According to r2SCAN+rVV10, the etch step (*N)SiF3 + CF4(g) → *N(CF3) + SiF4(g) (CF4 breaking the last Si-N back bond; once the site has reacted with 2 HF) on amorphous Si3N4 with F and NH surface densities of 4.3 and 4.3 nm⁻², respectively (at the Si that starts bonded to F at 1.57, F at 1.58, F at 1.58 and N at 1.67 Å, whose 1.67 Å bond breaks, 1.16 nm² cell) (remark: a structure isn't fully relaxed; one patch of a glass that a learned potential made; one site of one small amorphous model; the surface is metastable, as it has a lower form) has a Si-F distance at the transition state (a bond that the reaction forms) of 1.70 Å, a N-C distance at the transition state (a bond that the reaction forms) of 2.79 Å, a F-C distance at the transition state (a bond that the reaction breaks) of 2.30 Å and a Si-N distance at the transition state (a bond that the reaction breaks) of 1.79 Å.